Calculated properties

the (1 0 0) tetragonal HfO2 surface (7.2 Å thick layer) was studied in RPBE, where its calculated band gap equals 3.74 eV. Measurements on bulk HfO2 (phase not stated) find a band gap of 5.9 eV.
Within HSE06@PBE, CsSrI2Cl (space group Pm, No. 6) is found to have a calculated band gap of 4.78 eV.
Within revTPSS, Li2SrPbN2 (space group Fmmm, No. 69) is found to have a calculated band gap of 0.00 eV.
Within DFT-PBEsol, ScGe2SbSe5 (space group P3m1, No. 156) is found to have a calculated band gap of 0.59 eV.
Within PBE0@PBE, a 2D sheet of AgNO2 (space group Imm2, No. 44) (2-layer) is found to have a calculated band gap of 3.24 eV.
The (11-20) surface of O3-NaCoO2 (space group R-3m) (10.1 Å film) was studied in DFT-r2SCAN, where its calculated band gap equals 0.53 eV.
Within PBE0, CdGa2S4 (space group Ama2) is found to have a calculated band gap of 2.79 eV. When CdGa2S4 (I-4) is measured, the band gap is 3.44 eV (298 K, direct; nature of gap disputed, absorption).
the (0 1 0) Ga3P2As surface (space group Cm, No. 8) (5.8 Å thick layer) was studied in PBE0@PBE, where its calculated band gap equals 1.63 eV.
Within optB86b-vdW, TiSiN2O (space group Cc) is found to have a calculated band gap of 2.47 eV.
Within DFT-PBEsol, the (10-10) surface of cinnabar (HgS) (8.3 Å thick layer) is found to have a calculated band gap of 1.24 eV. Experiment gives bulk HgS (red HgS, P3121) a band gap of 2.1 eV.
BiBr3 (space group C2/m, No. 12) was studied in PBE0, where its calculated band gap equals 4.05 eV.
The (110) surface of Na2PtH6 (space group Fm-3m) (10.2 Å film) was studied in DFT-r2SCAN, where its calculated band gap equals 4.10 eV.
AlTaO4 (space group C2/m, No. 12) was studied in PBE0@PBE, where its calculated band gap equals 6.72 eV.
BaSrCl4 (space group P4/mmm, No. 123) was studied in DFT-r2SCAN, where its calculated band gap equals 5.71 eV.
Ba2HFCl2 (space group P-4m2, No. 115) was studied in SCAN, where its calculated band gap equals 4.37 eV.
Mg4SnGeO4Se4 (space group Cm) was studied in PBE0@PBE, where its calculated band gap equals 2.10 eV.